The B_C–V_C complex in 4H-silicon carbide (P63mc) (4H polytype, charge 0, spin 1/2, on the quasi-cubic site of C and the quasi-cubic site of C, about C1 symmetry, nucleus: C with 4 Si at 1.86 to 1.90 Å, 1.86 Å from the atom with the most spin) was studied in HSE06, where its smallest-magnitude principal value of the ¹³C hyperfine tensor equals 17.0 MHz, its intermediate-magnitude principal value of the ¹³C hyperfine tensor equals 17.2 MHz, its ¹³C hyperfine principal value Azz (largest in magnitude) equals 26.0 MHz and its core polarisation term of the ¹³C isotropic HFCC equals -2.49 MHz.